{"compound": "a-Ga2O3", "system": "Ga atom (with a share of the trapped electrons; neighbours O at 1.95, 1.97, 1.99 and 2.04 Å; nearest metal Ga at 2.44 Å; 2.59 Å from the defect) at interstitial H (charge -1; as a hydroxyl; nearest metals Ga at 2.4 Å, Ga at 2.6 Å, Ga at 3.0 Å, Ga at 3.4 Å and Ga at 3.4 Å)", "method": "r²SCAN", "remark": "such values missed their lab check; a learned potential made the glass; metals trap two of the electrons; includes a lasting rearrangement of the glass", "⁷¹Ga QCC (C_Q) [MHz]": -27.6, "η_Q": 0.63}